Computed values

| formula | symmetry | functional | R(450 nm) [%] | R(550 nm) [%] | R(633 nm) [%] | R(650 nm) [%] |
|---|---|---|---|---|---|---|
| Ba₄LaBi₃O₁₂ | Im-3m | r²SCAN | 17 | 18 | 16 | 17 |
| CaPtAl2 | R3m | r²SCAN | 38 | 57 | 57 | 56 |
| Ti₃TaMn | C2/m | r²SCAN | 57 | 58 | 58 | 57 |
| Ca₄Pd₇Au₆ | Im-3m | r²SCAN | 50 | 46 | 48 | 50 |
| SnIrSe₄ | C2/m | r2SCAN+rVV10 | 39 | 35 | 31 | 30 |
| Ba₂Au₁₅Sn₂ | R-3m | r²SCAN | 49 | 54 | 66 | 67 |
| Y₆Ge₂TeSe₃ | C2/m | r2SCAN+rVV10 | 32 | 30 | 34 | 34 |
| La₃In₂Ge | P-3m1 | r²SCAN | 57 | 59 | 61 | 62 |
| Y2AuZn2 | C2/m | r²SCAN | 44 | 55 | 62 | 64 |
| MgIr₄Al₃ | P4/mmm | r²SCAN | 43 | 45 | 46 | 46 |
| CaPd₂Zn₉ | P6/mmm | r²SCAN | 55 | 65 | 69 | 71 |
| La₂Ni₃AuGe₄ | P-4m2 | r²SCAN | 42 | 48 | 46 | 46 |
| TaCu2Au3 | P4/mmm | r²SCAN | 50 | 60 | 70 | 71 |
| CaLaRh2Al4 | Amm2 | r²SCAN | 45 | 46 | 53 | 55 |
| Sc4Rh2Pt3 | C2/m | r²SCAN | 42 | 48 | 52 | 52 |
| Bi2InTe4 | R-3m | r2SCAN+rVV10 | 65 | 54 | 53 | 53 |
| ScHf₄N₅ | R-3m | r²SCAN | 78 | 92 | 95 | 95 |
| MgZnAl | Imma | r²SCAN | 82 | 80 | 81 | 81 |
| Pt₃Zn₂Ga | Cmmm | r²SCAN | 44 | 50 | 58 | 59 |
| Sc₈As₃PS₃ | R-3m | r²SCAN | 34 | 29 | 27 | 26 |
| ZrNiGa₅ | P4/mmm | r²SCAN | 54 | 53 | 59 | 59 |
| Sc2MgPd4Sn | R-3m | r²SCAN | 35 | 33 | 50 | 54 |
| Ta₂NiRh | I4/mmm | r²SCAN | 55 | 65 | 64 | 64 |
| Zr₃CoZn | C2/m | r²SCAN | 52 | 60 | 63 | 63 |
| Sr₂Pd₃In | R-3m | r²SCAN | 49 | 54 | 64 | 65 |
| ZrInBi | P4/nmm | r2SCAN+rVV10 | 62 | 63 | 62 | 63 |
| Ti₄Nb₃Al | P4/mmm | r²SCAN | 50 | 60 | 64 | 64 |
| PdCuAl₂ | P4/mmm | r²SCAN | 57 | 55 | 51 | 50 |
| Pd₈AgGa₂ | C2/m | r²SCAN | 54 | 58 | 61 | 61 |
| Pd2Zn2In | P4/mbm | r²SCAN | 51 | 55 | 63 | 65 |
| CaLa3Si8 | P-4m2 | r²SCAN | 46 | 53 | 57 | 57 |
| Pd₂Cu | I4/mmm | r²SCAN | 58 | 66 | 68 | 68 |